First-principles data

With rev-vdW-DF2, we obtain for the reaction cyclo[C(CHCH₂)CCHCHCH]* → cyclo[C(CHCH₂)CCCHCH]* + H* on Al-terminated NiAl(100) (remark: not checked against measurements) an energy of reaction with all species adsorbed separately of -0.04 eV.